Simulation summary

Al1 Au1 La2 (P21/m, No. 11) / r²SCAN / unscreened Drude plasma frequency ħω_p 2.42 eV / minimum unscreened ħω_p over polarizations 2.13 eV / lowest plasmon excitation energy 11.26 eV / plasmonic quality factor −ε1/ε2 at 633 nm 0.28 / absorptance averaged over the solar spectrum in the opaque limit 42 % / light transmittance τv of a 10 nm layer 27 %
Hf1 Zn2 Zr3 (P4/mmm, No. 123) / r²SCAN / unscreened Drude plasma frequency ħω_p 3.35 eV / minimum unscreened ħω_p over polarizations 1.89 eV / lowest plasmon excitation energy 15.90 eV / plasmonic quality factor −ε1/ε2 at 633 nm 0.19 / absorptance averaged over the solar spectrum in the opaque limit 41 % / light transmittance τv of a 10 nm layer 25 %
Bi2 Sn1 (C2/m, No. 12) / r2SCAN+rVV10 / unscreened Drude plasma frequency ħω_p 8.95 eV / minimum unscreened ħω_p over polarizations 7.89 eV / lowest plasmon excitation energy 5.12 eV / plasmonic quality factor −ε1/ε2 at 633 nm 5.9 / absorptance averaged over the solar spectrum in the opaque limit 5 % / light transmittance τv of a 10 nm layer 23 %
Rh1 Sn1 (P213, No. 198) / r²SCAN / unscreened Drude plasma frequency ħω_p 1.89 eV / lowest plasmon excitation energy 16.26 eV / absorptance averaged over the solar spectrum in the opaque limit 49 % / light transmittance τv of a 10 nm layer 19 % / mean imaginary part of the interband dielectric function from 800 to 2500 nm 29
Au2Ga (Cmc21) / r²SCAN / unscreened Drude plasma frequency ħω_p 4.20 eV / minimum unscreened ħω_p over polarizations 3.89 eV / plasmonic quality factor −ε1/ε2 at 633 nm 0.71 / absorptance averaged over the solar spectrum in the opaque limit 26 % / light transmittance τv of a 10 nm layer 15 % / spectral extent of optical hyperbolicity 0.00 eV
Cu1 Ni1 Pd2 (P4/mmm, No. 123) / r²SCAN / unscreened Drude plasma frequency ħω_p 6.24 eV / plasmonic quality factor −ε1/ε2 at 633 nm 0.69 / absorptance averaged over the solar spectrum in the opaque limit 30 % / light transmittance τv of a 10 nm layer 25 % / spectral extent of optical hyperbolicity 0.00 eV / mean imaginary part of the interband dielectric function from 800 to 2500 nm 37
Ga6 Ir1 Y1 (P4/mmm, No. 123) / r²SCAN / unscreened Drude plasma frequency ħω_p 5.32 eV / minimum unscreened ħω_p over polarizations 4.95 eV / lowest plasmon excitation energy 14.68 eV / plasmonic quality factor −ε1/ε2 at 633 nm 0.04 / absorptance averaged over the solar spectrum in the opaque limit 37 % / light transmittance τv of a 10 nm layer 19 %
Cu1 Mn1 Rh1 Zn1 (I-4m2, No. 119) / r²SCAN / unscreened Drude plasma frequency ħω_p 3.35 eV / minimum unscreened ħω_p over polarizations 3.18 eV / lowest plasmon excitation energy 12.49 eV / plasmonic quality factor −ε1/ε2 at 633 nm 0.17 / absorptance averaged over the solar spectrum in the opaque limit 38 % / light transmittance τv of a 10 nm layer 16 %
Au1 Cu4 Ti1 (F-43m, No. 216) / r²SCAN / unscreened Drude plasma frequency ħω_p 3.57 eV / absorptance averaged over the solar spectrum in the opaque limit 40 % / light transmittance τv of a 10 nm layer 19 % / mean imaginary part of the interband dielectric function from 800 to 2500 nm 49
Ca2 Ga1 Zn2 (C2/m, No. 12) / r²SCAN / unscreened Drude plasma frequency ħω_p 3.86 eV / minimum unscreened ħω_p over polarizations 2.68 eV / lowest plasmon excitation energy 11.82 eV / plasmonic quality factor −ε1/ε2 at 633 nm 0.45 / absorptance averaged over the solar spectrum in the opaque limit 37 % / light transmittance τv of a 10 nm layer 32 %
Sc4 Zr1 (I4/m, No. 87) / r²SCAN / unscreened Drude plasma frequency ħω_p 2.58 eV / minimum unscreened ħω_p over polarizations 2.44 eV / lowest plasmon excitation energy 7.53 eV / plasmonic quality factor −ε1/ε2 at 633 nm 0.22 / absorptance averaged over the solar spectrum in the opaque limit 41 % / light transmittance τv of a 10 nm layer 30 %
Ca1 Cu8 Pd3 (P3m1, No. 156) / r²SCAN / unscreened Drude plasma frequency ħω_p 4.40 eV / minimum unscreened ħω_p over polarizations 3.76 eV / plasmonic quality factor −ε1/ε2 at 633 nm 0.32 / absorptance averaged over the solar spectrum in the opaque limit 35 % / light transmittance τv of a 10 nm layer 24 % / spectral extent of optical hyperbolicity 0.00 eV